First-principles data

Q: What does r²SCAN+rVV10 give for rhombohedral gadolinium carbide Gd2C (space group R-3m)?
A: The mean atomic volume is 23.1 Å³ per atom.